Q: What does HSE06 give for ZnIn2GeO6 (R3)?
A: The calculated smallest direct gap is 3.356 eV.

Q: What does LMBJ give for Ga2S2Te (Cc) (+3% uniaxial strain along [100], other dimensions held)?
A: The calculated smallest direct gap is 2.655 eV.

Q: What does HSE06 give for Zn8S3SeTe4 (P3m1)?
A: The calculated smallest direct gap is 1.288 eV.

Task: estimate the LDA result for PbCd3S4 (Cm) (same cell size and shape as PbCd3Se4).
Answer: calculated smallest direct gap 1.312 eV